Computed values

Formula; Space group; Functional; Result
TlCrBr₃; Pm3̄m; r²SCAN+U+rVV10; "plasma frequency 2.47 eV; square root of the mean-square Fermi velocity 6.44 ×10⁵ m/s; λ × ρ0 53.2 ×10⁻¹⁶ Ω m²; current spin polarisation P 100 %"
Mg₇Zn₂In₂; C2/m; r²SCAN; "plasma frequency 5.69 eV; square root of the mean-square Fermi velocity 8.53 ×10⁵ m/s; λ × ρ0 14.0 ×10⁻¹⁶ Ω m²; lowest free-carrier plasma energy 5.29 eV; ħω_p (max) 6.15 eV; electrical resistivity times electron mean free path (ρ·λ) for transport along the best axis 12.5 ×10⁻¹⁶ Ω m²"
La₂PdPt₃P₄; P4̄m2; r²SCAN; "plasma frequency 3.76 eV; square root of the mean-square Fermi velocity 6.29 ×10⁵ m/s; λ × ρ0 22.6 ×10⁻¹⁶ Ω m²; lowest free-carrier plasma energy 2.65 eV; ħω_p (max) 4.21 eV; electrical resistivity times electron mean free path (ρ·λ) for transport along the best axis 17.8 ×10⁻¹⁶ Ω m²"
Rb5Ce2F12; C2/m; r²SCAN+U; "plasma frequency 0.06 eV; square root of the mean-square Fermi velocity 0.06 ×10⁵ m/s; λ × ρ0 802 ×10⁻¹⁶ Ω m²; lowest free-carrier plasma energy 0.00 eV; ħω_p (max) 0.11 eV; electrical resistivity times electron mean free path (ρ·λ) for transport along the best axis 269 ×10⁻¹⁶ Ω m²"
Ti3AlN; C2/m; r²SCAN; "plasma frequency 2.01 eV; square root of the mean-square Fermi velocity 2.30 ×10⁵ m/s; λ × ρ0 29.8 ×10⁻¹⁶ Ω m²; lowest free-carrier plasma energy 1.75 eV; ħω_p (max) 2.30 eV; electrical resistivity times electron mean free path (ρ·λ) for transport along the best axis 24.2 ×10⁻¹⁶ Ω m²"
BaBi3Sb; P-1; r²SCAN+rVV10; "plasma frequency 2.58 eV; square root of the mean-square Fermi velocity 4.90 ×10⁵ m/s; λ × ρ0 39.1 ×10⁻¹⁶ Ω m²; lowest free-carrier plasma energy 1.98 eV; ħω_p (max) 3.24 eV; electrical resistivity times electron mean free path (ρ·λ) for transport along the best axis 26.3 ×10⁻¹⁶ Ω m²"
Mn₃Pd₃Pt₂; Cmmm; r²SCAN; "plasma frequency 4.52 eV; square root of the mean-square Fermi velocity 5.30 ×10⁵ m/s; λ × ρ0 14.0 ×10⁻¹⁶ Ω m²; lowest free-carrier plasma energy 4.32 eV; ħω_p (max) 4.70 eV; electrical resistivity times electron mean free path (ρ·λ) for transport along the best axis 12.4 ×10⁻¹⁶ Ω m²"
Ti₅GaSb₂; I4/mcm; r²SCAN; "plasma frequency 2.44 eV; square root of the mean-square Fermi velocity 2.50 ×10⁵ m/s; λ × ρ0 22.6 ×10⁻¹⁶ Ω m²; lowest free-carrier plasma energy 1.73 eV; ħω_p (max) 3.44 eV; electrical resistivity times electron mean free path (ρ·λ) for transport along the best axis 12.5 ×10⁻¹⁶ Ω m²"
TaCo₂Pd; P4/mmm; r²SCAN; "plasma frequency 3.32 eV; square root of the mean-square Fermi velocity 4.72 ×10⁵ m/s; λ × ρ0 24.0 ×10⁻¹⁶ Ω m²; lowest free-carrier plasma energy 3.13 eV; ħω_p (max) 3.41 eV; electrical resistivity times electron mean free path (ρ·λ) for transport along the best axis 23.3 ×10⁻¹⁶ Ω m²"
ordered Ta₀.₃Nb₀.₇; C2/m; r²SCAN; "plasma frequency 7.16 eV; square root of the mean-square Fermi velocity 5.12 ×10⁵ m/s; λ × ρ0 5.30 ×10⁻¹⁶ Ω m²; lowest free-carrier plasma energy 7.09 eV; ħω_p (max) 7.20 eV; electrical resistivity times electron mean free path (ρ·λ) for transport along the best axis 5.24 ×10⁻¹⁶ Ω m²"
Nb₄Mn₅Al; P4/mmm; r²SCAN; "plasma frequency 3.43 eV; square root of the mean-square Fermi velocity 4.08 ×10⁵ m/s; λ × ρ0 19.2 ×10⁻¹⁶ Ω m²; lowest free-carrier plasma energy 1.85 eV; ħω_p (max) 4.00 eV; electrical resistivity times electron mean free path (ρ·λ) for transport along the best axis 14.4 ×10⁻¹⁶ Ω m²"
La₂Rh₃Bi₅; Cmc2₁; r²SCAN+rVV10; "plasma frequency 1.35 eV; square root of the mean-square Fermi velocity 2.01 ×10⁵ m/s; λ × ρ0 61.9 ×10⁻¹⁶ Ω m²; lowest free-carrier plasma energy 1.06 eV; ħω_p (max) 1.49 eV; electrical resistivity times electron mean free path (ρ·λ) for transport along the best axis 52.6 ×10⁻¹⁶ Ω m²"